Simulation summary

tetragonal Sr-Zn-Ga-Al compound Sr2ZnGa3Al4 in P-4m2, No. 115, Cd_Ga (4-fold site), 1 in 12 | TM (remark: doubtful: it includes the strain energy of another functional's geometry) | energy of substitution: 0.6 eV